ilmenite TiFeO3 (R-3) by HSEsol → net spin moment 0.8 μB per atom
orthorhombic MnCoSi(100) surface (Pnma, orthorhombic), 8.6 Å slab by PBE → net spin moment 1.4 μB per atom
Fe5 Pd3 Rh2 (P4/mmm, tetragonal) by r2SCAN+rVV10 → net spin moment 1.8 μB per atom
Gd1 Sb2 Y1 (R-3m, rhombohedral) by r2SCAN+D3(BJ) → net spin moment 1.8 μB per atom
Mn1 Ta1(100) surface (Cmmm, orthorhombic), 9.6 Å slab by PBE → net spin moment 0.8 μB per atom
MnBi (manganese bismuth) (P63/mmc, hexagonal), (10-10) surface, 14.9 Å slab by PBE → net spin moment 1.8 μB per atom
CsCl-type cobalt monosilicide by LDA → net spin moment 0.3 μB per atom
Cl6 Cr1 V1 (R3, rhombohedral) by PBE → net spin moment 0.6 μB per atom
vanadium dioxide(R), (001) surface, 4.2 Å slab by HSE06 → net spin moment 0.1 μB per atom
Co2 Cu1(10-10) surface (P-3m1, trigonal), 8.5 Å slab by PBEsol → net spin moment 1.1 μB per atom
Gd1 In1 N2(11-20) surface (R-3m, rhombohedral), 5.2 Å slab by HSE06+D3(BJ) → net spin moment 1.8 μB per atom
HfO2 (hafnium oxide), film, in (001) orientation,, ≈8 Å thick, Hf → V substitution at the outermost Hf sites by PBE → net spin moment 0.1 μB per atom
FeCoNi, (010) film, about 9 Å thick (on the ordered crystal's own axes), with Mn for the outermost Fe by r²SCAN → net spin moment 1.9 μB per atom
TaVSn2S8, sheet by PBE → net spin moment 0.1 μB per atom
Cd1 Mn1 Se2(11-20) surface (R3m, rhombohedral), 8.6 Å slab by PBE → net spin moment 1.2 μB per atom
Au4 Mn1 Sc1(010) surface (C2/m, monoclinic), 5.4 Å slab by LDA → net spin moment 0.8 μB per atom
As1 Eu3 P5 Zn6 (P31m, trigonal) by PBEsol → net spin moment 1.4 μB per atom
Fe2CoNi (P4/mmm) by PBEsol (remark: doubtful: the cell's symmetry or starting geometry may have kept it from a lower structure) → net spin moment 1.9 μB per atom
Co4 Sn2 Ti1 V1 (P4/mmm, tetragonal) by r2SCAN+rVV10 → net spin moment 0.6 μB per atom
Co1 Rh1(10-10) surface (R-3m, rhombohedral), 5.3 Å slab by r²SCAN → net spin moment 1.6 μB per atom
B2 CoFe (Pm-3m), (110) surface, 10.0 Å film by PBEsol → net spin moment 2.2 μB per atom
PdNi (R-3m), (10-10) surface, 4.6 Å film by PW91 → net spin moment 0.5 μB per atom
S2 Se4 Sn2 V1 (C2/m, monoclinic), 2D sheet, 2L by PBE+D3(BJ) (remark: doubtful: the cells may differ in a second way, such as a distortion that only some of them made, so their differences needn't come from the stated change) → net spin moment 0.1 μB per atom
Br2 Co1 Cr1 S2 (Pmm2, orthorhombic), 2D sheet, 2L by HSE03 → net spin moment 0.5 μB per atom
Fe1 Ni3(100) surface (Pmmn, orthorhombic), 6.1 Å slab by PBE → net spin moment 1.2 μB per atom
Ni (Fm-3m), (110) surface, 3.7 Å film by PBEsol → net spin moment 0.7 μB per atom
Co1 Pd1(11-20) surface (P-6m2, hexagonal), 6.6 Å slab by PBEsol → net spin moment 1.1 μB per atom
Cu1 Ni1(001) surface (P4/nmm, tetragonal), 21.1 Å slab by PBE → net spin moment 0.2 μB per atom
Al1 Co1 Cu1, film, in (100) orientation,, ≈7 Å thick, Al → Sn substitution at the outermost Al sites by vdW-DF → net spin moment 0.1 μB per atom
EuGe2 (europium digermanide) (P6/mmm, hexagonal), (11-20) surface, 4.4 Å slab by PBE → net spin moment 2.3 μB per atom
Fe2 Ni1 (P-3m1, trigonal) by LDA (remark: doubtful) → net spin moment 1.7 μB per atom
Fe2 Ni1 Pt3(001) surface (P2/m, monoclinic), 13.2 Å slab by RPBE → net spin moment 1.3 μB per atom